r²SCAN-L run on Na2LaSbSe4 (space group P2/m) finished: E_form = -1.31 eV/atom
rVV10+SOC run on RuCo₄ (space group I4/m) finished: net magnetization = 0.66 μB per atom
PBE+U run on CsScFe₂F₁₀ (space group Pmma) finished: lattice constant a = 7.960 Å, lattice parameter b = 7.455 Å, c-axis lattice parameter = 6.820 Å
DFT (PBEsol) run on antimony trisulfide (Sb₂S₃) (space group P2₁/m) finished: arithmetic mean of the Voigt and Reuss shear moduli = 15.81 GPa, Hill-averaged Young's modulus = 39.80 GPa, νH = 0.259, longitudinal sound speed in the polycrystalline material = 3.369 km s⁻¹, isotropic aggregate VS = 1.922 km s⁻¹
MACE-MPA-0 (machine-learned potential) run on Nb₃Cr₂Mo₃ (space group Immm) finished: arithmetic mean of the Voigt and Reuss shear moduli = 94.51 GPa, Hill-averaged Young's modulus = 252.7 GPa, νH = 0.337, longitudinal sound speed in the polycrystalline material = 6.587 km s⁻¹, isotropic aggregate VS = 3.265 km s⁻¹, Debye temperature from elastic wave velocities = 435.7 K
r2SCAN meta-GGA run on HfZrN₂O (space group I4mm) finished: arithmetic mean of the Voigt and Reuss shear moduli = 42.97 GPa, Hill-averaged Young's modulus = 118.6 GPa, C11 = 203.6 GPa, C12 = 141.7 GPa, C13 = 131.4 GPa
AM05 run on NiPtAuZn (space group P4/mmm), spin-polarized, FM (remark: doubtful: it includes the strain energy of another functional's geometry) finished: E_form = -0.22 eV/atom
revTPSS run on LiZrRhPb (space group F-43m) finished: calculated min. direct gap = 1.867 eV
DFT (PBEsol) run on Cu₆GeO₈ (space group Fm3̄m), at 6 gigapascals finished: V/N = 11.9 Å³/atom
DFT (PBEsol) run on Sr₂ZrPbO₆ (space group Pmma) finished: E_form = -2.58 eV/atom
B3PW91 run on HfTi₂SnS₈ (space group P3m1), at 3 gigapascals finished: calculated min. direct gap = 1.528 eV
HISS run on PbTiH₄ (space group R3̄m) (remark: without LO-TO splitting) finished: highest-frequency Γ mode without LO–TO splitting = 1600 cm-1
PBEsol+DMFT run on Co₉ZnGa₂ (space group P4/mmm), at 8 gigapascals finished: largest screened d-shell local moment in the paramagnetic phase = 0.731 μB, max. instantaneous d moment = 1.540 μB, quasiparticle mass enhancement = 2.188
r2SCAN meta-GGA run on Ba₅V₅O₁₄ (space group P3̄m1), +1.5% biaxial strain in (0001), no Poisson relaxation finished: net magnetization = 0.29 μB per atom
r²SCAN+rVV10 run on Mn₆Fe₃Co₂Ni (space group Cm), +0.5% isotropic strain within the (001) plane finished: density of states N(E) averaged over approximately EF ± 0.4 eV = 1.278 states/eV per atom
PET-OMat-S (machine-learned potential) run on Ni₃Zn₂Sn (space group P3̄m1) finished: wavenumber of the lowest-lying optical phonon at the Brillouin zone centre (negative if imaginary) = 88.99 cm-1